Simulation summary

According to GGA-PBEsol, GeScSbSe$_4$ (space group I$\bar{4}$m2, No. 119) (-1.2% uniaxial strain along [001]) has a volume of 23.9 Å³ per atom.